Calculated properties

1. YRhGe [Pnma, #62], (110) surface, film 3.6 angstroms in thickness: r2SCAN mean distance to the closest neighbouring atom 2.525 Å, slab thickness d between the centres of the outermost atoms 3.073 Å, smallest interatomic separation 2.376 Å